Calculations on a Pb_C center in 3C-SiC [F-43m] (neutral) with DFT-PBEsol yield an interatomic separation r(Pb-Si) for the 4 Si atoms closest to Pb of 2.31 Å and a spring constant along the Pb–Si axis for each of the 4 nearest Si atoms of 16.0 eV/Å².